{"formula": "the reaction CH3NH2* → CH2NH2* + H* on Si-terminated C49-TiSi2(021) (axes a < c < b)", "xc": "optB88-vdW//rev-vdW-DF2", "remark": "not checked against measurements", "ΔrE for separately adsorbed species [eV]": -0.42}